| compound | space group | case | functional | remark | result | expt. |
|---|---|---|---|---|---|---|
| NbRh3B | Pm-3m | - | r²SCAN | - | Voigt-Reuss-Hill Poisson ratio ν$_{VRH}$ 0.396; longitudinal wave velocity of the polycrystalline aggregate 5.687 km/s; v$_{t}$ (polycrystal) 2.360 km/s; Θ$_{D}$ (elastic) 333.6 K | - |
| cubic K$_{2}$TaBr$_{6}$ | Fm$\bar{3}$m | - | r²SCAN | - | Voigt-Reuss-Hill Poisson ratio ν$_{VRH}$ 0.290; longitudinal wave velocity of the polycrystalline aggregate 2.430 km/s; v$_{t}$ (polycrystal) 1.322 km/s; Θ$_{D}$ (elastic) 138.3 K | - |
| LiVPtHg | F-43m | - | HSE06 | - | Voigt-Reuss-Hill Poisson ratio ν$_{VRH}$ 0.394; longitudinal wave velocity of the polycrystalline aggregate 3.912 km/s; v$_{t}$ (polycrystal) 1.638 km/s; Θ$_{D}$ (elastic) 223.7 K | - |
| cubic perovskite BaTiO$_{3}$ | - | - | PBEsol | - | Voigt-Reuss-Hill Poisson ratio ν$_{VRH}$ 0.234; longitudinal wave velocity of the polycrystalline aggregate 7.362 km/s; v$_{t}$ (polycrystal) 4.341 km/s; Θ$_{D}$ (elastic) 616.5 K | BaTiO3 (P4mm): longitudinal speed of sound 5.3 km/s (piezoelectric transducer material), transverse speed of sound 3.03 km/s (density 5.5 g/cm3); BaTiO3 (tetragonal, P4mm): Poisson's ratio 0.332 (polycrystal, 293 K) |
| tetragonal Sr$_{3}$Al | P4/mmm | - | HSE06 | doubtful | Voigt-Reuss-Hill Poisson ratio ν$_{VRH}$ 0.220 | - |
| cubic TaIr$_{2}$ | Fd$\bar{3}$m | on the lattice of TaCo2 | HSE06 | - | Voigt-Reuss-Hill Poisson ratio ν$_{VRH}$ 0.331; longitudinal wave velocity of the polycrystalline aggregate 6.342 km/s; v$_{t}$ (polycrystal) 3.188 km/s; Θ$_{D}$ (elastic) 446.5 K | - |
| half-Heusler HfNiSn | F$\bar{4}$3m | - | WC | - | Voigt-Reuss-Hill Poisson ratio ν$_{VRH}$ 0.251; longitudinal wave velocity of the polycrystalline aggregate 4.856 km/s; v$_{t}$ (polycrystal) 2.799 km/s; Θ$_{D}$ (elastic) 350.3 K | Poisson's ratio 0.223 (half-Heusler, polycrystal, hot-pressed) |
| LiTiRhGe | F-43m | on the lattice of LiHfRhGe | PBEsol | - | Voigt-Reuss-Hill Poisson ratio ν$_{VRH}$ 0.259; longitudinal wave velocity of the polycrystalline aggregate 5.213 km/s; v$_{t}$ (polycrystal) 2.974 km/s; Θ$_{D}$ (elastic) 402.1 K | - |
| cubic B$_{4}$As$_{3}$N | P$\bar{4}$3m | - | GFN1-xTB (tight binding) | - | Voigt-Reuss-Hill Poisson ratio ν$_{VRH}$ 0.181; Vickers hardness predicted by an empirical model 22.46 GPa; longitudinal wave velocity of the polycrystalline aggregate 8.575 km/s; v$_{t}$ (polycrystal) 5.350 km/s; Θ$_{D}$ (elastic) 782.9 K | - |
| cubic YW$_{4}$Cu$_{3}$O$_{12}$ | Im$\bar{3}$ | - | r²SCAN | - | Voigt-Reuss-Hill Poisson ratio ν$_{VRH}$ 0.394 | - |
| Ti2MoPt | P4/mmm | - | optB88-vdW | - | Voigt-Reuss-Hill Poisson ratio ν$_{VRH}$ 0.396; longitudinal wave velocity of the polycrystalline aggregate 4.904 km/s; v$_{t}$ (polycrystal) 2.038 km/s; Θ$_{D}$ (elastic) 273.6 K | - |
| cubic Cs$_{2}$RbCrF$_{6}$ | Fm$\bar{3}$m | - | PBEsol | - | Voigt-Reuss-Hill Poisson ratio ν$_{VRH}$ 0.322; longitudinal wave velocity of the polycrystalline aggregate 3.591 km/s; v$_{t}$ (polycrystal) 1.842 km/s; Θ$_{D}$ (elastic) 230.4 K | - |
| cubic Zr$_{7}$AlN$_{2}$ | Fm$\bar{3}$m | - | BEEF-vdW | - | Voigt-Reuss-Hill Poisson ratio ν$_{VRH}$ 0.312; longitudinal wave velocity of the polycrystalline aggregate 5.920 km/s; v$_{t}$ (polycrystal) 3.096 km/s; Θ$_{D}$ (elastic) 389.5 K | - |
| NbRh4Al | F-43m | - | r²SCAN | - | Voigt-Reuss-Hill Poisson ratio ν$_{VRH}$ 0.354; longitudinal wave velocity of the polycrystalline aggregate 5.849 km/s; v$_{t}$ (polycrystal) 2.780 km/s; Θ$_{D}$ (elastic) 375.9 K | - |
| Pd3Se4 | Fd-3m | on the lattice of Mn3Se4 | r²SCAN | - | Voigt-Reuss-Hill Poisson ratio ν$_{VRH}$ 0.391; longitudinal wave velocity of the polycrystalline aggregate 3.747 km/s; v$_{t}$ (polycrystal) 1.588 km/s; Θ$_{D}$ (elastic) 190.6 K | - |
| cubic MoIrCu$_{4}$ | F$\bar{4}$3m | - | r²SCAN | - | Voigt-Reuss-Hill Poisson ratio ν$_{VRH}$ 0.325; longitudinal wave velocity of the polycrystalline aggregate 5.420 km/s; v$_{t}$ (polycrystal) 2.762 km/s; Θ$_{D}$ (elastic) 399.0 K | - |
| rhombohedral BiTlF$_{6}$ | R$\bar{3}$ | - | r²SCAN | doubtful: two programs disagree under PBEsol | Voigt-Reuss-Hill Poisson ratio ν$_{VRH}$ 0.239 | - |
| monoclinic HfSnS$_{3}$Se | Pm | - | vdW-DF2 | - | Voigt-Reuss-Hill Poisson ratio ν$_{VRH}$ 0.271 | - |
| tetragonal Pt$_{2}$CuAl$_{4}$ | I4/mmm | on the lattice of Co2CuAl4 | r²SCAN | - | Voigt-Reuss-Hill Poisson ratio ν$_{VRH}$ 0.331; longitudinal wave velocity of the polycrystalline aggregate 5.788 km/s; v$_{t}$ (polycrystal) 2.908 km/s; Θ$_{D}$ (elastic) 410.2 K | - |
| cubic KTaO$_{3}$ | Pm$\bar{3}$m | - | LDA | - | Voigt-Reuss-Hill Poisson ratio ν$_{VRH}$ 0.246; longitudinal wave velocity of the polycrystalline aggregate 7.446 km/s; v$_{t}$ (polycrystal) 4.324 km/s; Θ$_{D}$ (elastic) 616.6 K | Poisson's ratio 0.27, Debye temperature 594 K (cubic perovskite, from elastic constants) |
| cubic V$_{3}$PdN | Pm$\bar{3}$m | - | PBEsol | - | Voigt-Reuss-Hill Poisson ratio ν$_{VRH}$ 0.301; longitudinal wave velocity of the polycrystalline aggregate 7.268 km/s; v$_{t}$ (polycrystal) 3.878 km/s; Θ$_{D}$ (elastic) 566.9 K | - |
| hexagonal SrCoSb | P6$_{3}$/mmc | - | HSE06 | - | Voigt-Reuss-Hill Poisson ratio ν$_{VRH}$ 0.322; longitudinal wave velocity of the polycrystalline aggregate 4.071 km/s; v$_{t}$ (polycrystal) 2.085 km/s; Θ$_{D}$ (elastic) 238.7 K | - |
| cubic La$_{2}$Zr$_{2}$S$_{7}$ | Fd$\bar{3}$m | - | PBEsol | - | Voigt-Reuss-Hill Poisson ratio ν$_{VRH}$ 0.325; longitudinal wave velocity of the polycrystalline aggregate 5.346 km/s; v$_{t}$ (polycrystal) 2.720 km/s; Θ$_{D}$ (elastic) 314.4 K | - |
| cubic BaSrAgP | F$\bar{4}$3m | - | PBEsol | - | Voigt-Reuss-Hill Poisson ratio ν$_{VRH}$ 0.252; longitudinal wave velocity of the polycrystalline aggregate 3.701 km/s; v$_{t}$ (polycrystal) 2.132 km/s; Θ$_{D}$ (elastic) 232.8 K | - |
| cubic Sc$_{4}$Po$_{3}$Te | Pm$\bar{3}$m | - | HISS | - | Voigt-Reuss-Hill Poisson ratio ν$_{VRH}$ 0.364; longitudinal wave velocity of the polycrystalline aggregate 3.531 km/s; v$_{t}$ (polycrystal) 1.631 km/s; Θ$_{D}$ (elastic) 182.7 K | - |
| cubic KHgF$_{3}$ | Pm$\bar{3}$m | - | PBEsol | - | Voigt-Reuss-Hill Poisson ratio ν$_{VRH}$ 0.396; longitudinal wave velocity of the polycrystalline aggregate 3.738 km/s; v$_{t}$ (polycrystal) 1.554 km/s; Θ$_{D}$ (elastic) 198.2 K | - |
| cubic ZrGa$_{12}$ | Fm$\bar{3}$m | - | HSE06 | - | Voigt-Reuss-Hill Poisson ratio ν$_{VRH}$ 0.390 | - |
| orthorhombic CoZn | Pmmn | on the lattice of PdZn | r²SCAN | - | Voigt-Reuss-Hill Poisson ratio ν$_{VRH}$ 0.289; longitudinal wave velocity of the polycrystalline aggregate 3.423 km/s; v$_{t}$ (polycrystal) 1.866 km/s; Θ$_{D}$ (elastic) 255.2 K | - |
| barium niobium iridium oxide (Ba2NbIrO6) | Fm-3m, No. 225 | - | BLYP | - | Voigt-Reuss-Hill Poisson ratio ν$_{VRH}$ 0.274; longitudinal wave velocity of the polycrystalline aggregate 5.803 km/s; v$_{t}$ (polycrystal) 3.238 km/s; Θ$_{D}$ (elastic) 442.4 K | - |
| cubic Ba$_{4}$Ni | Pm$\bar{3}$m | - | LDA | - | Voigt-Reuss-Hill Poisson ratio ν$_{VRH}$ 0.309; longitudinal wave velocity of the polycrystalline aggregate 2.598 km/s; v$_{t}$ (polycrystal) 1.366 km/s; Θ$_{D}$ (elastic) 132.3 K | - |
| cubic PbIn$_{2}$O$_{4}$ | Fd$\bar{3}$m | - | PBEsol | - | Voigt-Reuss-Hill Poisson ratio ν$_{VRH}$ 0.407; longitudinal wave velocity of the polycrystalline aggregate 4.526 km/s; v$_{t}$ (polycrystal) 1.792 km/s; Θ$_{D}$ (elastic) 244.6 K; hole eff. mass (directional harmonic avg.) 1.319 m₀ | - |
| cubic BaAlO$_{3}$ | Pm$\bar{3}$m | on the lattice of BaInO3 | LDA | - | Voigt-Reuss-Hill Poisson ratio ν$_{VRH}$ 0.243; longitudinal wave velocity of the polycrystalline aggregate 4.415 km/s; v$_{t}$ (polycrystal) 2.572 km/s; Θ$_{D}$ (elastic) 349.4 K | - |